First-principles data

## magnesium ruthenium gallium boride (Mg$_3$Ru$_3$Ga$_2$B) (space group P31m, trigonal), Si on the Ga site, 1-in-6 replacement
PET-MAD-S 1.6 (machine-learned potential) results
substitution energy: -0.3 eV

## indium gallium aluminum antimonide (InGaAlSb$_3$) (space group P2, monoclinic), Ti on the In site, 1-in-4 replacement
HSE06 results
remark: doubtful: it includes the strain energy of another functional's geometry
substitution energy: 0.6 eV

## Cu$_3$PS$_2$Se$_2$ (space group Pmn2$_1$, orthorhombic), Br on the Se site (site 1 of 2), 1-in-8 replacement
HSE06 results
remark: doubtful: it includes the strain energy of another functional's geometry
substitution energy: 0.9 eV

## In2Ga3AlAs6 (space group P2), Mg substituting for Ga (site 1 of 2), 1 in 6
PBEsol results
substitution energy: 0.3 eV